Calculations on CuMoSbO$_6$ in P4$_2$nm with r2SCAN+U yield a DOS effective mass m$_d$* of the conduction band of 1.9 mₑ, an effective density of states in the conduction band at 300 K of 6.4e+19 cm⁻³, a CB1–CB2 separation within the CBM spin channel of 0.00 eV, an exchange splitting between the conduction band minima of the two spin channels of 1.12 eV, an effective hole mass of 6.4 mₑ and a hole density-of-states effective mass of 7.4 mₑ.
Calculations on Ca2AuAl7 in P-4m2 with r2SCAN yield a first-neighbor distance r(Al–Al) of 2.56 angstrom, a minimum gold–aluminum bond distance d$_{min}$ of 2.61 angstrom and a minimum calcium–aluminum bond distance d$_{min}$ of 3.25 angstrom.
Calculations on GdAuZn$_2$ in Cmcm with r2SCAN yield a ⟨q$_{Bader}$⟩(Gd) of 1.55 e, a ⟨q$_{Bader}$⟩(Au) of -1.33 e and a ⟨q$_{Bader}$⟩(Zn) of -0.11 e.
Calculations on CaTi4O8 in P-1 with r2SCAN+U yield a G of 52.1 GPa, a Young's modulus E of 131 GPa, a Poisson's ratio of 0.26, a mass density of 3.45 g/cc, a bulk modulus −V(∂P/∂V) of 80.6 GPa and an elastic anisotropy index Aᵁ of 2.9.